## TaNbC [P3m1], under uniaxial strain of -3% in the [0001] direction
GGA-PBE results
a-axis length: 3.151 angstrom
c: 24.15 angstrom
mass per unit volume: 11.43 g/cc
nearest-neighbor distance averaged over all atoms: 2.190 angstrom
shortest Ta nearest-neighbour distance: 2.187 angstrom
distance from Ta to its farthest first-shell neighbor: 2.193 angstrom